intermetallic CrFeAl (space group I4mm, tetragonal)
functional: DFT-r2SCAN
3d-projected electron count per Cr site in the occupied bands: 5.1
normalized first moment of the occupied Cr 3d projected density of states about E_F: -2.10 eV
3d-projected electron count per Fe site in the occupied bands: 6.9
normalized first moment of the occupied Fe 3d projected density of states about E_F: -2.07 eV
3p-projected electron count per Al site in the occupied bands: 2.5
normalized first moment of the occupied Al 3p projected density of states about E_F: -3.71 eV

yttrium platinum germanide YPt5Ge (space group P4/mmm, tetragonal)
functional: DFT-r2SCAN
4d-projected electron count per Y site in the occupied bands: 2.2
normalized first moment of the occupied Y 4d projected density of states about E_F: -3.28 eV
5d-projected electron count per Pt site in the occupied bands: 9.0
normalized first moment of the occupied Pt 5d projected density of states about E_F: -3.10 eV
4s-projected electron count per Ge site in the occupied bands: 1.4
normalized first moment of the occupied Ge 4s projected density of states about E_F: -9.92 eV

rubidium potassium sodium arsenide RbK3Na2As2 (space group P3m1, trigonal)
functional: r2SCAN+rVV10
4p-projected electron count per As site in the occupied bands: 4.8
normalized first moment of the occupied As 4p projected density of states about the VBM: -0.50 eV

Y2RuGa (space group P4/mmm)
functional: DFT-r2SCAN
4p-projected electron count per Ga site in the occupied bands: 2.2
normalized first moment of the occupied Ga 4p projected density of states about E_F: -1.88 eV

barium calcium aluminum oxide BaCaAl4O8 (space group Imm2, orthorhombic)
functional: DFT-r2SCAN
5p-projected electron count per Ba site in the occupied bands: 5.9
normalized first moment of the occupied Ba 5p projected density of states about the VBM: -10.19 eV
3p-projected electron count per Al site in the occupied bands: 0.7
normalized first moment of the occupied Al 3p projected density of states about the VBM: -2.85 eV
2p-projected electron count per O site in the occupied bands: 5.3
normalized first moment of the occupied O 2p projected density of states about the VBM: -1.75 eV

C17H13AgClN3O4S (space group P-1, triclinic)
functional: r2SCAN+rVV10
2p-projected electron count per N site in the occupied bands: 3.7
normalized first moment of the occupied N 2p projected density of states about the VBM: -5.22 eV
1s-projected electron count per H site in the occupied bands: 0.6
normalized first moment of the occupied H 1s projected density of states about the VBM: -6.59 eV
3p-projected electron count per S site in the occupied bands: 1.5
normalized first moment of the occupied S 3p projected density of states about the VBM: -7.80 eV

intermetallic TaNb3W2Mo6 (space group Immm, orthorhombic)
functional: DFT-r2SCAN
5d-projected electron count per Ta site in the occupied bands: 3.9
normalized first moment of the occupied Ta 5d projected density of states about E_F: -2.17 eV
4d-projected electron count per Nb site in the occupied bands: 4.2
normalized first moment of the occupied Nb 4d projected density of states about E_F: -2.31 eV
5d-projected electron count per W site in the occupied bands: 4.9
normalized first moment of the occupied W 5d projected density of states about E_F: -2.47 eV

layered perovskite Li2La2Ti3O10
functional: DFT-r2SCAN
5d-projected electron count per La site in the occupied bands: 1.1
normalized first moment of the occupied La 5d projected density of states about the VBM: -2.66 eV
4f-projected electron count per La site in the occupied bands: 0.2
normalized first moment of the occupied La 4f projected density of states about the VBM: -1.60 eV
3d-projected electron count per Ti site in the occupied bands: 2.0
normalized first moment of the occupied Ti 3d projected density of states about the VBM: -3.08 eV

Ag3PuCl2F6 (space group C2/m, monoclinic)
functional: r2SCAN+U
3p-projected electron count per Cl site in the occupied bands: 5.5
normalized first moment of the occupied Cl 3p projected density of states about E_F: -2.79 eV
2p-projected electron count per F site in the occupied bands: 5.4
normalized first moment of the occupied F 2p projected density of states about E_F: -4.68 eV

PrNdO2Cl2 (space group P4mm, tetragonal)
functional: DFT-r2SCAN
5d-projected electron count per Pr site in the occupied bands: 1.3
normalized first moment of the occupied Pr 5d projected density of states about the VBM: -1.95 eV
5d-projected electron count per Nd site in the occupied bands: 1.2
normalized first moment of the occupied Nd 5d projected density of states about the VBM: -1.94 eV
2p-projected electron count per O site in the occupied bands: 4.8
normalized first moment of the occupied O 2p projected density of states about the VBM: -1.11 eV

samarium manganese titanium oxide Sm2MnTiO6 (space group P21/c, monoclinic)
functional: r2SCAN+U
2p-projected electron count per O site in the occupied bands: 5.0
normalized first moment of the occupied O 2p projected density of states about the VBM: -3.65 eV

C14H14AgN5O2 (space group P2/c)
functional: r2SCAN+rVV10
2p-projected electron count per N site in the occupied bands: 3.2
normalized first moment of the occupied N 2p projected density of states about the VBM: -4.89 eV
1s-projected electron count per H site in the occupied bands: 0.7
normalized first moment of the occupied H 1s projected density of states about the VBM: -6.19 eV

AgPb5Cl12 (space group C2/m)
functional: r2SCAN+rVV10
4d-projected electron count per Ag site in the occupied bands: 9.5
normalized first moment of the occupied Ag 4d projected density of states about the VBM: -3.05 eV
6s-projected electron count per Pb site in the occupied bands: 2.0
normalized first moment of the occupied Pb 6s projected density of states about the VBM: -6.12 eV
6p-projected electron count per Pb site in the occupied bands: 1.2
3p-projected electron count per Cl site in the occupied bands: 5.5

terbium nickel carbide Tb4Ni13C4 (space group Cmmm, orthorhombic)
functional: DFT-r2SCAN
5d-projected electron count per Tb site in the occupied bands: 2.3
normalized first moment of the occupied Tb 5d projected density of states about E_F: -2.92 eV
3d-projected electron count per Ni site in the occupied bands: 8.8
normalized first moment of the occupied Ni 3d projected density of states about E_F: -2.16 eV
2p-projected electron count per C site in the occupied bands: 3.5
normalized first moment of the occupied C 2p projected density of states about E_F: -5.58 eV

Al2Ge2O7 (space group C2/c)
functional: DFT-r2SCAN
3p-projected electron count per Al site in the occupied bands: 0.7
normalized first moment of the occupied Al 3p projected density of states about the VBM: -3.62 eV
4s-projected electron count per Ge site in the occupied bands: 0.5
normalized first moment of the occupied Ge 4s projected density of states about the VBM: -7.51 eV
4p-projected electron count per Ge site in the occupied bands: 1.0
normalized first moment of the occupied Ge 4p projected density of states about the VBM: -4.21 eV

CsPbTmBr6 (space group P312)
functional: r2SCAN+rVV10
4p-projected electron count per Br site in the occupied bands: 5.5
normalized first moment of the occupied Br 4p projected density of states about the VBM: -1.47 eV

La3BiPN (space group P21/m, monoclinic)
functional: r2SCAN+rVV10
6p-projected electron count per Bi site in the occupied bands: 3.8
normalized first moment of the occupied Bi 6p projected density of states about E_F: -1.46 eV
3p-projected electron count per P site in the occupied bands: 3.8
normalized first moment of the occupied P 3p projected density of states about E_F: -2.22 eV
2p-projected electron count per N site in the occupied bands: 3.8
normalized first moment of the occupied N 2p projected density of states about E_F: -2.32 eV

CaS2O3·6H2O (space group P-1, triclinic)
functional: r2SCAN+rVV10
1s-projected electron count per H site in the occupied bands: 0.4
normalized first moment of the occupied H 1s projected density of states about the VBM: -7.28 eV
3p-projected electron count per S site in the occupied bands: 3.0
normalized first moment of the occupied S 3p projected density of states about the VBM: -2.09 eV
2p-projected electron count per O site in the occupied bands: 5.0
normalized first moment of the occupied O 2p projected density of states about the VBM: -3.99 eV

ordered Cr3Ga0.5Al0.5 (space group Pm-3, cubic)
functional: DFT-r2SCAN
3d-projected electron count per Cr site in the occupied bands: 5.0
normalized first moment of the occupied Cr 3d projected density of states about E_F: -2.52 eV
4s-projected electron count per Ga site in the occupied bands: 1.2
normalized first moment of the occupied Ga 4s projected density of states about E_F: -7.59 eV
4p-projected electron count per Ga site in the occupied bands: 2.7
normalized first moment of the occupied Ga 4p projected density of states about E_F: -3.42 eV

Ta3TeBr4Cl3 (space group P3m1)
functional: r2SCAN+rVV10
4p-projected electron count per Br site in the occupied bands: 5.3
normalized first moment of the occupied Br 4p projected density of states about the VBM: -3.71 eV
3p-projected electron count per Cl site in the occupied bands: 5.2
normalized first moment of the occupied Cl 3p projected density of states about the VBM: -5.19 eV

Na3BaSr2BiSb2 (space group Amm2, orthorhombic)
functional: r2SCAN+rVV10
5s-projected electron count per Sb site in the occupied bands: 1.8
normalized first moment of the occupied Sb 5s projected density of states about the VBM: -8.02 eV
5p-projected electron count per Sb site in the occupied bands: 4.9
normalized first moment of the occupied Sb 5p projected density of states about the VBM: -1.15 eV

C14H10CdO6 (space group P2/c, monoclinic)
functional: r2SCAN+rVV10
4d-projected electron count per Cd site in the occupied bands: 10
normalized first moment of the occupied Cd 4d projected density of states about the VBM: -6.67 eV
1s-projected electron count per H site in the occupied bands: 0.6
normalized first moment of the occupied H 1s projected density of states about the VBM: -6.01 eV
2p-projected electron count per C site in the occupied bands: 2.7
normalized first moment of the occupied C 2p projected density of states about the VBM: -4.91 eV

C10H4O4Pb (space group P-1)
functional: r2SCAN+rVV10
2p-projected electron count per C site in the occupied bands: 2.6
normalized first moment of the occupied C 2p projected density of states about the VBM: -4.66 eV
2p-projected electron count per O site in the occupied bands: 4.7
normalized first moment of the occupied O 2p projected density of states about the VBM: -3.21 eV

rhodium ruthenium oxide RhRuO4 (space group I41md, tetragonal)
functional: DFT-r2SCAN
4d-projected electron count per Rh site in the occupied bands: 7.0
normalized first moment of the occupied Rh 4d projected density of states about E_F: -3.40 eV
4d-projected electron count per Ru site in the occupied bands: 5.9
normalized first moment of the occupied Ru 4d projected density of states about E_F: -3.50 eV
2p-projected electron count per O site in the occupied bands: 4.8
normalized first moment of the occupied O 2p projected density of states about E_F: -4.77 eV